{"formula": "amorphous InGaZnO4 of low density (5.24 g/cm³)", "case": "O atom (neighbours Ga at 1.78 Å (which has 4 O), Ga at 1.89 Å (4 O), Zn at 1.93 Å (4 O); 3.51 Å from the defect) at an O vacancy holding one H (charge -1; as H on metal; the missing O was bonded to 2 In and 1 Zn; nearest metals In at 1.6 Å, In at 1.8 Å, Zn at 2.2 Å, Zn at 2.6 Å and In at 3.4 Å)", "xc": "HSE06 on r²SCAN geometries", "remark": "such values missed their lab check; a learned potential made the glass; metals trap two of the electrons, and in HSE06 such forms are almost never as stable as charge +1", "¹⁷O C_Q [MHz]": 5.34, "quadrupole asymmetry parameter η": 0.48}